{"formula": "ZnGeAsP", "sg": "I212121", "case": "temperature: 300, mass of: P, mass: 74.9", "xc": "Boltzmann equation in r2SCAN, with P's mass set to 74.9", "off-diagonal share of the phonon thermal conductivity at 300 K from r2SCAN Boltzmann transport with one atomic species assigned a different mass [%]": 0.71, "relative weight of four-phonon processes in the scattering of heat-conducting phonons at 300 K after changing the mass of one atomic species (r2SCAN Boltzmann transport) [%]": 7.3, "mean free path above which phonons carry half of the heat at 300 K (Boltzmann transport equation, r²SCAN, altered mass for one element) [nm]": 215.5, "κL along a at 300 K (BTE, r2SCAN, one element's mass modified) [W/mK]": 21.67, "phonon thermal conductivity along the b axis at T = 300 K from r²SCAN Boltzmann transport calculations with the mass of one atomic species modified [W/mK]": 22.78, "lattice thermal conductivity along the c axis at 300 K (BTE, r2SCAN, one element's mass modified) [W/mK]": 23.06}
{"formula": "Al2InF9", "sg": "P-3c1, #165", "case": "temperature: 300, grain: 20, mass of: In, mass: 27.0", "xc": "Boltzmann equation in r2SCAN, with In's mass set to 27", "off-diagonal share of the phonon thermal conductivity at 300 K from r2SCAN Boltzmann transport with one atomic species assigned a different mass [%]": 14.14, "relative weight of four-phonon processes in the scattering of heat-conducting phonons at 300 K after changing the mass of one atomic species (r2SCAN Boltzmann transport) [%]": 10.1, "mean free path above which phonons carry half of the heat at 300 K (Boltzmann transport equation, r²SCAN, altered mass for one element) [nm]": 19.3, "κL along a at 300 K (BTE, r2SCAN, one element's mass modified) [W/mK]": 5.37, "phonon thermal conductivity along the b axis at T = 300 K from r²SCAN Boltzmann transport calculations with the mass of one atomic species modified [W/mK]": 5.37, "lattice thermal conductivity along the c axis at 300 K (BTE, r2SCAN, one element's mass modified) [W/mK]": 8.94}